Simulation summary

crystal; system; method; remark; result
wurtzite gallium nitride; vacancy–vacancy complex (V(Ga)–V(N)), charge +3, spin 3/2, about Cs symmetry, nucleus: N with 4 Ga at 1.93 to 1.96 Å, 2.99 Å from the atom with the most spin, mean of 2 alike; PBEsol on HSE06 geometries; "a state with opposed spins is lower; the ground state is unsure"; "isotropic ¹⁴N hyperfine coupling a 1.10 MHz; axial ¹⁴N hyperfine coupling b (A∥ = a + 2b) 0.86 MHz; quadrupole coupling eQVzz/h of ¹⁴N 0.26 MHz; net spin on the atom (in its Voronoi cell) 0.052 electrons"
β-silicon nitride; boron–boron complex (B(Si)–B(Si)), charge -1, spin 1/2, about Cs symmetry, nucleus: N with 3 Si at 1.72 to 1.73 Å, 2.83 Å from the atom with the most spin, mean of 2 alike; PBEsol on HSE06 geometries; -; "isotropic ¹⁴N hyperfine coupling a 2.76 MHz; axial ¹⁴N hyperfine coupling b (A∥ = a + 2b) 3.95 MHz; quadrupole coupling eQVzz/h of ¹⁴N -1.55 MHz; net spin on the atom (in its Voronoi cell) 0.072 electrons"
w-aluminum nitride; substitutional phosphorus on the nitrogen site (P(N)), charge +1, spin 1/2, about C3v symmetry, nucleus: N with 4 Al at 1.88 to 1.91 Å, 3.15 Å from the atom with the most spin, mean of 3 alike; DD-PBE0 on HSE06 geometries; -; "isotropic ¹⁴N hyperfine coupling a 4.14 MHz; axial ¹⁴N hyperfine coupling b (A∥ = a + 2b) 2.40 MHz; quadrupole coupling eQVzz/h of ¹⁴N 0.21 MHz; net spin on the atom (in its Voronoi cell) 0.044 electrons"
sinoite (disilicon dinitride oxide); nitrogen vacancy (V(N)), charge -2, spin 1/2, about C1 symmetry, nucleus: N with 3 Si at 1.70 to 1.80 Å, 3.88 Å from the atom with the most spin; HSE; -; "isotropic ¹⁴N hyperfine coupling a 27.3 MHz; axial ¹⁴N hyperfine coupling b (A∥ = a + 2b) 1.53 MHz; quadrupole coupling eQVzz/h of ¹⁴N -2.19 MHz; field-gradient asymmetry η 0.08; net spin on the atom (in its Voronoi cell) 0.046 electrons; net s spin on the atom (in its PAW sphere) 0.009 electrons"